PET-OMAD-S (machine-learned potential) run on Ba2Au3Cu (space group No. 69), neutral Cu vacancy defect, 36 atoms per supercell, pure elements as reference finished: formation energy = -0.06 eV
r2SCAN+rVV10 run on TiMo3Te8 (space group No. 8), neutral antisite Ti on the Mo sublattice (site 2 of 2), 24 atoms per supercell, pure elements as reference finished: formation energy = -1.16 eV
PET-OMAD-S (machine-learned potential) run on LaIr3Pt2 (space group P6/mmm), neutral Ir-on-Pt antisite, 36-atom cell, from the pure elements finished: formation energy = 0.63 eV
PBEsol run on ZrCo4P2 (space group No. 136), neutral P vacancy defect, 28 atoms per supercell, pure elements as reference finished: formation energy = 4.18 eV